LDA gives a (0001) slab of A7 Sb (7.4 Å film) (remark: doubtful: it includes the strain energy of another functional's geometry) a γ_surf of 0.35 J/m². LDA gives a neutral N interstitial in rock-salt VC (Fm-3m) (32-atom cell, V-rich) (remark: doubtful: it includes the strain energy of another functional's geometry) a formation energy E_f of 3.32 eV. GGA-PBEsol gives a 2D slab of ordered GaSe₀.₅S₀.₅ (remark: doubtful) an E_vac − E_VBM of 5.96 eV. PET-OMat-S (machine-learned potential) gives a neutral Ti vacancy in TiTaAl6 (P4/mmm) (32-atom cell, from the pure elements) a formation energy E_f of 2.52 eV.